Simulation summary

SnGaIrEu (Amm2) was studied in r²SCAN, where its volume equals 21.8 Å³ per atom.